Calculated properties

B1 Hf1 Zr1 in #11, ordered P21/m structure with 64% unlike-atom pairs / optB88-vdW / electronic density of states near the Fermi level (within about 0.4 eV): 0.645 states/eV per atom
Bi1 F6 V1 in #225 / v2-sregTM / total magnetic moment per atom: 0.2 μB per atom